HSE06 predicts that LiAgCrO4 in I-4 has a calculated E_gap of 3.2 eV.
rSCAN predicts that SnGe3Si6 in R3m (remark: doubtful: the gap is so narrow that the bands may be inverted) has a m_e* of 0.28 m0.
r2SCAN gives Fr2CuCl5 in P4/mmm ((001) plane strained biaxially by +0.75%) (remark: doubtful: the k-mesh, or the interpolation on it, may be too coarse) a highest spin moment of any atom of 0.540 μB.
PBEsol predicts that Na3Sc3Ga2N6 in P-6 ((0001) plane strained biaxially by -0.8%) has a V/N of 13 A^3/atom.
rVV10 gives C10H12N2 in Cc (P = 0.5 GPa) a frequency of the lowest Γ-point optical mode (negative values denote imaginary frequencies) of 38.92 1/cm.
PBEsol predicts that Ru2Ir9Co in P4/mmm (+1% biaxial strain in the (100) plane, other dimensions held) has a mean nearest-neighbor separation of 2.684 Å, a shortest bond length from Co to its first coordination sphere of 2.680 Å and a largest Co–ligand distance in the first coordination shell of 2.697 Å.
r2SCAN gives HfCo2NiSi5 in P3m1 a unit-cell parameter a of 3.845 Å, a lattice parameter c of 9.695 Å, a density of 6.628 g/cm^3, a mean nearest-neighbor separation of 2.310 Å, a shortest bond length from Si to its first coordination sphere of 2.234 Å and a largest Si–ligand distance in the first coordination shell of 2.857 Å.
PBEsol gives BaNbB4 in P6/mmm a second-order elastic constant C33 of 323.9 GPa, a second-order elastic constant C44 of 133.6 GPa, a ν (Hill average) of 0.151, a longitudinal sound velocity v_l (polycrystalline) of 7.633 km/s, a speed of sound (shear waves, polycrystal) of 4.893 km/s and a Debye temperature Θ_D from the average sound velocity of 706.9 K.
rev-vdW-DF2 gives VTe2 in P-6m2 a calculated E_gap of 0.0 eV.
r2SCAN gives Ge3Si13 in R3m (using the Sn3Si13 cell parameters) a calculated lowest direct bandgap of 1.240 eV.
WC predicts that YPtP in P-6m2 has a density of states within about 0.2 eV of the Fermi energy of 0.391 states/eV per atom and a mean Fermi velocity ⟨v_F⟩ of 5.363 10⁵ m/s.
PET-OMat-S (machine-learned potential) gives Cu5CoAl4 in P4/mmm a ΔE_f of -0.1 eV/atom.
TPSS predicts that BaRuN3 in C2/m has a calculated E_gap of 0.2 eV.
r2SCAN predicts that RuSb4 in C2221 has a ΔE_f of -0.1 eV/atom.
HSE06 gives Ti3Zr3VBi2 in P-62m (using the Hf3Zr3VBi2 cell parameters) a calculated E_gap of 0.0 eV.
vdW-DF-cx predicts that CoNiCu in I4mm (remark: doubtful: it includes the strain energy of another functional's geometry) has a total-energy difference E − E_P4/nmm of 55.57 meV per atom.